First-principles data

Calculations on NiAl<sub>2</sub> (space group Fm-3m, #225) with DFT (LDA) yield a D(E) averaged from about 0.4 eV below to about 0.4 eV above E<sub>F</sub> of 0.440 states/eV per atom and a highest Γ-point phonon frequency of the simulation cell of 346.4 cm⁻¹. Calculations on PtZn<sub>2</sub>Al (space group P4/mmm, #123) with optB88-vdW yield a D(E) averaged from about 0.4 eV below to about 0.4 eV above E<sub>F</sub> of 0.256 states/eV per atom. Calculations on Ca6MgCd3In2 (space group I4mm) (on the lattice of Ca6MgCd3Al2) with SOGGA yield a D(E) averaged from about 0.4 eV below to about 0.4 eV above E<sub>F</sub> of 0.576 states/eV per atom. Calculations on HfSeTe (space group P3m1) with DFT (LDA) yield a D(E) averaged from about 0.4 eV below to about 0.4 eV above E<sub>F</sub> of 0.277 states/eV per atom. Calculations on Sn<sub>2</sub>PbGeSe<sub>8</sub> (space group P2/m, #10) (sheared by +1.5% between the [100] and [010] axes) with rVV10 yield a D(E) averaged from about 0.4 eV below to about 0.4 eV above E<sub>F</sub> of 0.553 states/eV per atom, a strain energy E<sub>s</sub> of 0.384 meV/atom and a shear stress τ of 0.305 GPa. Calculations on ZrTiV<sub>2</sub>S<sub>8</sub> (space group C2/m, #12) with r2SCAN+D3(BJ) yield a D(E) averaged from about 0.4 eV below to about 0.4 eV above E<sub>F</sub> of 0.395 states/eV per atom, a spin polarization near the Fermi level of 81.08 %, a highest Γ-point phonon frequency of the simulation cell of 365.1 cm⁻¹ and a largest local spin magnetic moment μ<sub>spin</sub> of 1.169 μB. With revTPSS, we obtain for BaSrMg<sub>4</sub>Cu<sub>4</sub> (space group Cmmm, #65) a D(E) averaged from about 0.4 eV below to about 0.4 eV above E<sub>F</sub> of 0.563 states/eV per atom. Calculations on WTaC2 (space group P-3m1) (on the lattice of TiTaC2) with DFT-r2SCAN yield a D(E) averaged from about 0.4 eV below to about 0.4 eV above E<sub>F</sub> of 0.387 states/eV per atom. Calculations on YNi<sub>2</sub>Ge<sub>2</sub> (space group Fmmm, #69) with DFT-r2SCAN yield a D(E) averaged from about 0.4 eV below to about 0.4 eV above E<sub>F</sub> of 0.661 states/eV per atom and a highest Γ-point phonon frequency of the simulation cell of 260.0 cm⁻¹. Calculations on InCu<sub>2</sub>Ga<sub>3</sub>O<sub>6</sub> (space group C2/m, #12) with DFT-PBEsol yield a D(E) averaged from about 0.4 eV below to about 0.4 eV above E<sub>F</sub> of 0.094 states/eV per atom, a Voigt–Reuss–Hill shear modulus of 57.50 GPa, a Young's modulus E in the Hill approximation of 152.3 GPa, a highest Γ-point phonon frequency of the simulation cell of 629.1 cm⁻¹, a Hill-averaged Poisson ratio of 0.325 and a longitudinal sound velocity v<sub>l</sub> (polycrystalline) of 5.837 km s⁻¹. Calculations on BaSrRu<sub>4</sub>P<sub>4</sub> (space group Cmmm, #65) with HSE12+SOC yield a D(E) averaged from about 0.4 eV below to about 0.4 eV above E<sub>F</sub> of 0.217 states/eV per atom and an enthalpy of mixing ΔH<sub>mix</sub> from the I4/mmm end members BaRu<sub>2</sub>P<sub>2</sub> and SrRu<sub>2</sub>P<sub>2</sub> of 11.33 meV/atom. Calculations on L12 VPd<sub>3</sub> with DFT-PBEsol yield a D(E) averaged from about 0.4 eV below to about 0.4 eV above E<sub>F</sub> of 1.005 states/eV per atom, a spin polarization near the Fermi level of 75.94 %, a highest Γ-point phonon frequency of the simulation cell of 255.3 cm⁻¹ and a largest local spin magnetic moment μ<sub>spin</sub> of 1.321 μB.